DFT results

fcc Cu asymmetric Σ75 grain boundary (3 -4 0)/(2 -11 10) (52.2°) with interstitial O, number 69 of 96 candidate sites, most stable first, ranked by a machine-learned force field, solute areal density 1.04 nm⁻² / LAK + Landauer transport (remark: the same calculation in r2SCAN missed its lab check on pure metals' clean boundaries; it moved off that site as it relaxed) / RA_doped − RA_clean 0.145 fΩ m² / specific resistance 0.347 fΩ m² / average probability of electron reflection 28.8 % / Landauer conductance per unit area 0.8302 ×10¹⁵ S/m²
interstitial hydrogen impurity at a Σ5 [001](310) symmetric tilt boundary in RuAl (CsCl structure), solute coverage 3.55 atoms/nm² / r2SCAN + Landauer transport (remark: this method missed its lab check on pure metals' clean boundaries; may not be converged) / RA_doped − RA_clean -0.27 fΩ m² / specific resistance 2.12 fΩ m² / average probability of electron reflection 73.4 % / Landauer conductance per unit area 0.3467 ×10¹⁵ S/m²